Simulation summary

1. hydroxylated β-Ga2O3(010) with 5.8 terminal and 5.8 bridging OH/nm², reaction O-H* + Ta(NMe2)5 → O-Ta(NMe2)4* + HNMe2 (first ligand exchange), 1.37 nm² surface cell: transition-state theory on ωB97M-V//r2SCAN+rVV10 (remark: r2SCAN+rVV10 missed its lab check on barriers) log10[k(100 °C)/s⁻¹], starting from the adsorbed state 6.6, log10[k(200 °C)/s⁻¹], starting from the adsorbed state 7.7, log10[k(300 °C)/s⁻¹], starting from the adsorbed state 8.5, log10[k(400 °C)/s⁻¹], starting from the adsorbed state 9.0
2. TiAlN2 (#141), C trapped at a vacancy of Al, C with 1 N neighbours, host N displaced off lattice sites, vacancy formation included, C from CH4 releasing H2, removed Al referenced to the pure element: RPBE on rescaled r2SCAN geometries (remark: not checked against measurements; a site further from the vacancy may bind it more) solution energy E_sol excluding zero-point energy 6.65 eV, dissolution energy with r2SCAN zero-point correction 6.14 eV
3. zinc-blende GaAs (F-43m), Te on As's site next to a vacancy of Ga, charge -1, spin 1/2, about Cs symmetry, nucleus: Ga with 4 As at 2.44 to 2.49 Å, 5.95 Å from the atom with the most spin, mean of 2 alike: PBEsol on HSE06 geometries (remark: sensitive to the k-mesh; the isotropic part lacks core polarization) isotropic hf interaction constant a of ⁶⁹Ga 27.5 MHz, ⁶⁹Ga anisotropic hyperfine parameter b (A∥ = a + 2b) 5.63 MHz
4. O vacancy near the amorphous HfO2/amorphous Al2O3 interface, 0.1 Å deep in the a-Al2O3 layer measured from interface 1, bonded to 1 Al and 2 Hf: HSE06 (remark: one site in one model; one charge is only metastable; the glass itself may hold the carrier; the defect moves or rebonds away from this site; a nearby site is lower; a lower state of another sort isn't counted; a lower structure may be missing; this method missed its lab check; includes rebonding) Franck–Condon (vertical) transition level from charge +1 to +2, above Ev of a-HfO2 2.33 eV, mass-weighted displacement ΔQ between charge states +2 and +1 14.5 amu^½ Å
5. Pd substituting for Al at the (112)[1-10] symmetric tilt grain boundary in θ-CuAl2, one solute atom per 0.83 nm²: r2SCAN (remark: not checked against measurements; the fracture surfaces are metastable) change in ideal work of separation per segregant atom, Rice-Wang thermodynamic model, segregant at its most favourable site on either fracture surface (negative if embrittling) -0.06 eV, ΔW_sep (solute at its lowest-energy fracture-surface site) -0.01 J m-2, surface segregation energy from a substitutional site in bulk CuAl2, solute at its most stable site on either fracture surface (negative if bound) -0.82 eV
6. a-Hf2Si2O5N2, reaction Si-O + NH3 → Si-NH2 + H-O of one molecule with one Si-O bond, average of 3 typical bonds: PBE0-D3(BJ) on r2SCAN+rVV10 geometries (remark: barely checked against measurements; a learned potential made the glass; probably about 0.2 eV too low, to judge by coupled cluster on molecules; the search is unsure in glasses with a metal; a higher saddle may lie on the way; includes the molecule's move from another atom, where it may react more easily; at some sites a higher saddle may lie on the way) Ea (from the molecule's lowest state next to the bond) 1.90 eV
7. α-cristobalite SiO2(101) with 4.9 single silanols per nm², band of the bend of OH bonded to Si (mixed with the Si-O stretch of OH bonded to Si; motion of the slab's own bonds; the lower in wavenumber of 2 such; one mode per cell) at the reacting site before the step O-MoCl4* + BEt3 → O-MoEtCl3* + BEt2Cl (earlier: MoCl5 binds at O-H and loses Cl as HCl), 1.6 nm² cell: r2SCAN+rVV10 fraction of the band's vibrational character from the assigned motion 45 %
8. pristine (110) face of RuAl, ordered monolayer of the carboxylic acid C19H38O2 (R-COOH → RCOO* + ½ H2, R = octadecyl): optB88-vdW on rev-vdW-DF2 geometries (remark: not checked against measurements; r2SCAN+rVV10's magnetism here may be an artefact; a small difference, which magnifies errors) incremental reaction energy per added molecule (3.19 → 3.99 nm⁻², negative if exothermic) -4.1 eV, incremental reaction energy per added molecule (3.99 → 5.32 nm⁻², negative if exothermic) -3.7 eV
9. bilayer of GaSe-type Ga2SeTe (Te-Ga-Ga-Se from the bottom) on ZrSe2 in AbC AbbA stacking, stacking sequence read from the bottom up, capital letters denote anions, lattice-matched by strain: HSE06-D3(BJ) on r2SCAN+rVV10 geometries (remark: not checked against measurements) electrostatic potential step Δφ across the slab (vacuum above minus below) -236.5 mV
10. Sn-doped BP (F-43m, 6.7×10²⁰ cm⁻³, 1.56% of B sites substituted), periodic dopants in charge state q = 0, undoped lattice parameters from r2SCAN, w/o SOC: LAK on r2SCAN geometries (remark: not checked against measurements) free electrons per dopant 1
11. adsorbed HF on Ir(100): detailed balance with unit sticking on rev-vdW-DF2 (remark: this method missed its lab check on binding energies) log10(k_des/s⁻¹) at 200 °C 11.1, log10(k_des/s⁻¹) at 300 °C 11.3, log10(k_des/s⁻¹) at 400 °C 11.4
12. c-In2O3, Ti–N complex (Ti_In–N_O), charge +3, spin 1/2, on the In site with 6 O at a mean 2.19 Å, about C1 symmetry, nucleus: In with 5 O at 2.12 to 2.17 Å and 1 N at 2.52 Å, 2.52 Å from the atom with the most spin: HSE06 (remark: the isotropic part lacks core polarization) isotropic part of the ¹¹⁵In hyperfine interaction -22.3 MHz, b(¹¹⁵In) (A∥ = a + 2b) 7.56 MHz
13. amorphous In-Ga-O with In:Ga = 1:5, Ga atom (bonded to 4 O and 1 H; to 4 O without the defect; 1.76 Å from the defect) at an O vacancy holding one H (charge +1; as H on metal; the missing O was bonded to 3 Ga; nearest metals Ga at 1.8 Å, Ga at 2.0 Å, Ga at 2.1 Å, Ga at 3.1 Å and Ga at 3.6 Å): r2SCAN (remark: such values missed their lab check; a learned potential made the glass) ⁷¹Ga quadrupolar coupling constant C_Q -20.2 MHz, quadrupolar asymmetry parameter ηQ 0.50
14. reaction (CH3)2NNH2* → N(CH3)2* + NH2* on Mo(110) precovered with 4.5 N(CH3)2 per nm², surface cell area 1.12 nm²: harmonic transition-state theory on RPBE//rev-vdW-DF2 (remark: the layer rearranges into a higher form than its reference, and a lower one may exist; only an estimate, as no saddle converged; may be too fast, as any rise to the separated fragments isn't counted; the reactant is unbound in this method, so this means little) log10(kf/s⁻¹) at 200 °C 9.5, log10(kf/s⁻¹) at 300 °C 10.3, log10(kf/s⁻¹) at 400 °C 10.9
15. SnO2 (P42/mnm) with a substitutional vanadium concentration of 1.1×10²¹ cm⁻³ (4.17% of the tin positions), periodic dopants in charge state q = 0, undoped lattice parameters from r2SCAN, w/o SOC: TASK on r2SCAN geometries (remark: not checked against measurements) energy shift of the top of the valence band on doping, with the cores of the host atoms lined up 0.046 eV, unfolded spectral weight of the valence band maximum 98 %, fraction of the valence band edge state on vanadium 0.0 %, spin splitting at the top of the valence band (E_minority − E_majority) -0.024 eV, ΔE_CBM (doped minus undoped, host cores aligned) 0.123 eV, CBM spectral weight 96 %
16. gaseous ZrMe3, name: trimethylzirconium: binary-encounter-Bethe (BEB) theory on G0W0 levels//ωB97X-D3(BJ) (remark: not checked against measurements) electron-impact total ionization cross section (TICS) at 50 eV 16.1 Å², electron-impact total ionization cross section (TICS) at 70 eV 16.5 Å², electron-impact total ionization cross section (TICS) at 100 eV 15.6 Å², electron-impact total ionization cross section (TICS) at 200 eV 12.0 Å², electron-impact total ionization cross section (TICS) at 500 eV 6.86 Å², electron-impact total ionization cross section (TICS) at 1000 eV 4.12 Å²
17. amorphous silicon oxycarbide with 9% C and no H (modelled as Si42C10O64), reaction Si-O + CH3OH → Si-OCH3 + H-O of one molecule with one Si-O bond, at one 1.68 Å bond picked for a low product, with the attacked Si bonded to 3 O and 1 C, and the leaving O to 2 Si at an angle of 125° to the bond, before the molecule comes: r2SCAN+rVV10 (remark: the glass is a bond-switching model) net Bader charge of the silicon atom under attack 3.14 e, Bader effective charge of the departing O atom -1.61 e
18. isolated W adatom on Cl-terminated Si(100)-(2×1) (one Cl per dimer atom), including reactions with the surface: HSE06+D3(BJ)//r2SCAN+rVV10 (remark: the same calculation in r2SCAN+rVV10 missed its lab check; an atom lies within the surface; it reacts with the surface, and a lower structure may well be missing) adsorption energy relative to the isolated gas-phase atom (positive = exothermic) 5.09 eV
19. MoN (Pnma), dissolved Bi, rich limits set by the pure elements or spontaneous vacancies, ignoring other compounds: RPBE on r2SCAN geometries (remark: the same calculation in r2SCAN missed its lab check; the perfect host can distort, which makes this less sure; this route is in doubt) activation energy for Mo-vacancy-mediated diffusion at equilibrium under Mo-rich conditions, referenced to the most stable site 2.35 eV, N-rich equilibrium activation enthalpy of diffusion via V_Mo, with its most stable site as the zero of energy 1.91 eV
20. Mo/o-ZrO2/Mo stack in short circuit ((001)-oriented Pca2_1 film, (110)-oriented metal), 8 cation planes thick, bcc Mo strained to fit the film, abrupt single-domain model, polarization counted from cubic fluorite, with 1/2 H added for each outermost cation at its top interface, polarized away from the top interface: LDA on r2SCAN+rVV10 geometries (remark: not checked against measurements) E⊥ in the film (normal to the film plane, negative if opposing P) -0.8 MV/cm
21. reactant complex of the gas-phase ligand exchange Ti(CH3)2Cp2 + AlCl3 → Ti(CH3)Cp2Cl + Al(CH3)Cl2, multiplicity: singlet: ωB97X-D3(BJ) Ti–C distance (bond broken in the reaction) 2.21 Å, MBO(Ti–C) for the bond broken during the reaction 0.81, Al–Cl distance (bond broken in the reaction) 2.13 Å, MBO(Al–Cl) for the bond broken during the reaction 1.10, Ti-Cl bond distance (bond that forms during the reaction) 4.99 Å, MBO(Ti–Cl) for the bond formed during the reaction 0.00
22. reaction Ti(CH3CH(CH3)O)4* → Ti(CH3CH(CH3)O)3(CH3C(CH3)O)* + H* on Si-terminated C54-TiSi2(111) precovered with 7.7 Cl per nm², surface cell area 1.82 nm²: rev-vdW-DF2 (remark: this method missed its lab check on clean surfaces' barriers; the surface itself rearranges; the layer rearranges into a higher form than its reference, and a lower one may exist; may include a further rebuilding of the surface; it binds differently on the clean surface) ΔETS relative to the clean surface (gas-phase reference for both) 1.40 eV
23. Ru(10-10) with 1.1×10¹⁴ Cl/cm² on its terrace, etch step *RuOCl2 + *Cl → RuOCl3(g) (the Ru is an adatom, and takes Cl from the terrace), 0.92 nm² surface cell: r2SCAN+rVV10 (remark: not checked against measurements; r2SCAN+rVV10's magnetism here may be an artefact; the open-shell product is less sure) maximum energy climb along the path through desorption, from any state to a later one 8.27 eV
24. amorphous Ga-Zn-O with Ga:Zn = 1:5, O atom (bonded to 2 Ga and 2 Zn; 2.88 Å from the defect) at an O vacancy (charge 0; the missing O was bonded to 1 Ga and 2 Zn; nearest metals Zn at 1.6 Å, Zn at 1.6 Å, Ga at 1.6 Å, Zn at 3.2 Å and Zn at 3.4 Å): r2SCAN (remark: not checked against measurements; a learned potential made the glass; with the core hole its sign may differ) initial-state chemical shift of the O 1s binding energy from its mean in the defect-free film 0.06 eV, O 1s binding energy shift in the initial-state approximation, relative to the same atom without the defect 0.02 eV
25. CH2CHNCCH2* → CH2CNCCH2* + H* on Co/Si-terminated CoSi2(110): rev-vdW-DF2 (remark: this method missed its lab check) TS energy vs. gas-phase reactant -2.18 eV
26. monoclinic ZrO2 (P21/c), C on O's site next to Sr on Zr's site, in its lowest form at each charge: r2SCAN (remark: its two charges lie on unlike sites or axes; not checked against measurements) (0/1-) CTL above the VBM 2.49 eV, pressure derivative of the (0/-1) level position above the valence-band maximum 28 meV/GPa, pressure coefficient of the (0/-1) transition level relative to the conduction band, as depth below the CBM -27 meV/GPa
27. Si3H8 on Cp-covered CoSi(100) (mixed Co/Si termination, initially 1.9 Cp ligands per nm²), surface cell area 1.56 nm²: RPBE//rev-vdW-DF2 (remark: the same calculation in rev-vdW-DF2 missed its lab check on clean surfaces; an adsorbate has partly split; an adsorbed state may be short-lived; it may split as it lands; the clean surface's cell may differ in width) adsorption energy difference from the bare surface (positive if weaker) 0.76 eV
28. gaseous SiF2Cl2, name: dichlorodifluorosilane: G0W0@ωB97X-D3(BJ)//ωB97X-D3(BJ) (remark: not checked against measurements) BE of occupied level 11 (levels counted from the highest, degeneracies grouped) 20.2 eV, BE of occupied level 12 (levels counted from the highest, degeneracies grouped) 26.3 eV, BE of occupied level 13 (levels counted from the highest, degeneracies grouped) 26.9 eV, BE of occupied level 14 (levels counted from the highest, degeneracies grouped) 38.5 eV
29. shorted FeCAP made of (001)-oriented Pca21 Hf0.5Zr0.5O2 and (111)-oriented, nitrogen-terminated TiN electrodes, 8 cation planes thick, ordered alloy, rock-salt TiN strained to fit the film, abrupt single-domain model, polarization counted from cubic fluorite, with 1/2 O added and 1/2 H added for each outermost cation at its top interface: PBEsol on r2SCAN+rVV10 geometries (remark: not checked against measurements; an electrode reconstructed) average electron barrier of the two contacts, poled up minus poled down -1.45 eV, up-polarity energy with respect to down polarity 0.35 J m-2
30. amorphous Ga-Zn-O with Ga:Zn = 1:1, Zn atom (bonded to 4 O; 3.61 Å from the defect) at an O vacancy (charge 0; the missing O was bonded to 1 Ga and 2 Zn; nearest metals Ga at 1.5 Å, Zn at 1.6 Å, Zn at 1.7 Å, Zn at 3.5 Å and Zn at 3.6 Å): r2SCAN (remark: not checked against measurements; a learned potential made the glass; with the core hole its sign may differ) initial-state chemical shift of the Zn 1s binding energy from its mean in the defect-free film 0.07 eV, Zn 1s binding energy shift in the initial-state approximation, relative to the same atom without the defect 0.01 eV
31. dissociation of SiHBr2* into SiHBr* and Br* on Si-terminated hexagonal MoSi2(10-11): harmonic transition-state theory on RPBE//rev-vdW-DF2 (remark: the surface itself rearranges; the path may not begin at the reactant's pose) log10 of the reverse reaction rate per site in s⁻¹ at unit coverages and 300 °C 4.8
32. 5-atom Zn nucleus on a Co(0001) substrate, lowest in energy among the heaped or upright isomers: RPBE minimum Zn–Zn distance within the cluster 2.59 Å, d_min to surface Co 2.49 Å, Bader net charge on the supported cluster (positive = electron-deficient) 0.43 e, cluster-projected net spin moment, Hirshfeld scheme 0.0 μB, cluster–support adhesion energy, E_adh (gas-phase cluster fixed in the adsorbed geometry as reference, positive for binding) 4.86 eV